First-principles data

According to r2SCAN+rVV10, the reaction O-H* + Hf(NEt2)4 → O-Hf(NEt2)3* + HNEt2 (first ligand exchange) on α-cristobalite SiO2(101) with 4.9 single Si-OH groups per nm² (1.63 nm² cell) (remark: not checked against measurements) has a precursor-state adsorption energy before reaction (negative = bound) of -1.24 eV, a reaction energy from separated reactants to separated products, best site found of -2.16 eV and a reaction energy from separated reactants to adsorbed products, before desorption of -2.32 eV.